Computed values

| formula | symmetry | case | method | remark | result |
|---|---|---|---|---|---|
| BaMgSe2O8 | R-3, rhombohedral | - | MACE-MPA-0 (machine-learned potential) | - | Voigt–Reuss–Hill shear modulus 24.68 GPa; aggregate Young's modulus Y (VRH) 61.86 GPa; elastic stiffness constant C11 98.88 GPa; elastic stiffness constant C12 31.00 GPa; elastic stiffness constant C13 27.51 GPa; elastic stiffness constant C33 41.79 GPa |
| SrCrNiP2 | I-4m2 | neutral Sr vacancy, 25-atom cell, from the pure elements | GGA-PBEsol | - | formation energy E_f 2.94 eV |
| Sr5PbTe6 | P-31m, trigonal | - | GGA-PBEsol | - | average electron effective mass 0.75 m₀ |
| InAl2Sb3 | C2, monoclinic | (100)-oriented surface, slab thickness = 13.3 Å | HSE12 | - | calculated minimum direct band gap 1.509 eV |
| Cs2AuH5 | I4mm, tetragonal | - | HSE | doubtful | calculated largest energy gap near the Fermi level 2.272 eV |
| Ta3Mo8 | C2/m, monoclinic | - | PET-MAD-S 1.6 (machine-learned potential) | - | bulk modulus K 180 GPa |
| Al3PAsSb | C2221, orthorhombic | Mg_{Al} (next to 2 P and 2 Sb), 1 in every 12 substituted | GAM | - | substitution energy E_sub 0.34 eV |
| PbSe | P63/mmc | (11-20) surface, 8.4 Å film | SCAN | - | ionisation energy 4.67 eV |
| MnFePd2Ni4 | Pmm2, orthorhombic | neutral Fe_{Ni} (site 4 of 4), 32-atom cell, chemical potentials of the pure elements | r²SCAN | - | formation energy E_f 0.25 eV |
| Ti3TaMn2 | P4/mmm, tetragonal | (101)-oriented surface, slab thickness = 11.3 Å | GGA-PBEsol | - | N(E) within ~0.2 eV of E_F 1.012 states/eV per atom; spin polarization near E_F -6.96 %; maximum spin magnetic moment on a single atom 2.946 μ_B |
| CdZn3S3Te | Cm | - | r²SCAN | - | volume per atom 23.1 Å^3/atom |
| La2TeH4 | R-3m, rhombohedral | P_{Te}, x_P = 14.3% | ωB97X | doubtful: the cells may be in different spin or electronic states, so their differences needn't come from the stated change | calculated largest energy gap near the Fermi level 5.121 eV; calculated energy of the lowest unoccupied state relative to the highest occupied state 5.121 eV |
| CrSi4P4 | P1, triclinic | Pb_{P} (site 1 of 4), 1 in every 16 substituted | GGA-PBEsol | - | N(E) within ~0.4 eV of E_F 0.253 states/eV per atom; net magnetic moment of the simulation cell (spin only) 8.995 μ_B; maximum spin magnetic moment on a single atom 2.069 μ_B |
| InAlAsSb | P3m1, trigonal | - | r²SCAN50 | - | calculated largest energy gap near the Fermi level 2.314 eV; calculated energy of the lowest unoccupied state relative to the highest occupied state 2.314 eV |
| Ti2HfNb2C5 | R3m, rhombohedral | W_{Nb} (site 2 of 2), 1 in every 8 substituted | GGA-PBEsol | - | N(E) within ~0.4 eV of E_F 0.286 states/eV per atom |
| MgPbSSe | C2/m, monoclinic | - | HSE | - | calculated E_gap 1.47 eV |